Calculated properties

tetragonal Cs2PtI2Cl4 (I4/mmm) by r2SCAN+rVV10 => energy of formation -1.35 eV per atom
trigonal LuAgSe2 (P-3m1) by DFT-r2SCAN => energy of formation -1.35 eV per atom